DFT results

- rhombohedral NiPd6B in R-3, no. 148: r2SCAN (remark: the magnetic order is undecided) largest local moment 1.10 μ_B, net magnetization 0.13 T, spin polarization ratio at the Fermi energy (absolute value) 40 %, FM stabilisation energy against the most favourable competing order 4 meV per magnetic atom
- orthorhombic CaMn2GeN4 in Cmcm, no. 63: r2SCAN volume 11 Å3/atom
- orthorhombic LiCaAs in Pnma, no. 62: HSE06 calculated min. direct gap 1.79 eV
- tetragonal SrMnO4 in I41/a, no. 88: r2SCAN calculated band gap 0.0 eV
- monoclinic YRhTiO5 in P21/c, no. 14: r2SCAN volume 11 Å3/atom
- La2WO5 in P-1: r2SCAN total magnetic moment per atom 0.0 μ_B/atom
- cubic La2MgIn in Fm-3m, no. 225: r2SCAN volume 31 Å3/atom
- orthorhombic InZr2TiN5 in Pmn21, no. 31: r2SCAN formation energy from the elements -1.3 eV per atom
- NiPt in I41/amd: r2SCAN modulus of rigidity 77 GPa, Young's modulus E 209 GPa
- tetragonal LaCo2Ir2B4 in P-4, no. 81: r2SCAN formation energy from the elements -0.5 eV per atom
- tetragonal Mn6AlSi in P4/mmm, no. 123: the RPA on formation and cohesion (on r2SCAN's orbitals) (remark: from α-Mn) ΔEf^RPA -0.23 eV per atom
- Mg2FeO2(BO3) in Pbam, (101) surface: r2SCAN+U γ_surf 1.4 J/m2
- tetragonal Fe5Be5GaSi4 in I4, no. 79: r2SCAN modulus of rigidity 93 GPa, Young's modulus E 241 GPa
- monoclinic BiCoMn2O6 in P21/m, no. 11: r2SCAN+U+rVV10 formation energy from the elements -1.7 eV per atom
- La3GdRuI5 in P1: r2SCAN (remark: the magnetic order is undecided) total magnetic moment per atom 0.4 μ_B/atom
- InNbF8 in I4/m: r2SCAN+rVV10 calculated min. direct gap 3.88 eV